Simulation summary

Q: What does r2SCAN give for V at the Σ11 (332)[1-10] symmetric tilt grain boundary in bcc Mo (substituting for Mo 0.7 Å from the boundary plane, one solute atom per 0.93 nm²) (remark: this method missed its lab check)?
A: The solute binding energy relative to a substitutional site in bulk Mo, negative if bound is 0.13 eV.